Q: What does r2SCAN+rVV10 give for monoclinic LaGaTe2 [P21/m, monoclinic]?
A: The bulk modulus B_0 is 51 GPa.

Task: estimate the DFT (r2SCAN) result for tetragonal Nb5H4 [I4/m, tetragonal].
Answer: bulk modulus B_0 190 GPa

Q: What does r2SCAN+rVV10 give for orthorhombic CCl2F2 [Fdd2, orthorhombic]?
A: The bulk modulus B_0 is 9 GPa.

Task: estimate the DFT (r2SCAN) result for orthorhombic SrCu3Ga2 [Cmcm, orthorhombic].
Answer: bulk modulus B_0 77 GPa

Task: estimate the r2SCAN+rVV10 result for orthorhombic AgZn3GaS5 [C2221, orthorhombic].
Answer: bulk modulus B_0 78 GPa

Task: estimate the r2SCAN+U result for rhombohedral NiVF6 [R-3, rhombohedral].
Answer: bulk modulus B_0 31 GPa

Task: estimate the DFT (r2SCAN) result for MgNi2O3 [Immm].
Answer: bulk modulus B_0 199 GPa

Task: estimate the r2SCAN+rVV10 result for Te2Se [P63mc].
Answer: bulk modulus B_0 28 GPa

Task: estimate the DFT (r2SCAN) result for rhombohedral CsMo6Te7 [R-3, rhombohedral].
Answer: bulk modulus B_0 30 GPa

Q: What does DFT (r2SCAN) give for orthorhombic MnRhSi [Pnma, orthorhombic]?
A: The bulk modulus B_0 is 156 GPa.

Task: estimate the DFT (r2SCAN) result for orthorhombic HoMoB4 [Pbam, orthorhombic].
Answer: bulk modulus B_0 225 GPa

Q: What does DFT (r2SCAN) give for rhombohedral La2CCl [R-3m, rhombohedral]?
A: The bulk modulus B_0 is 68 GPa.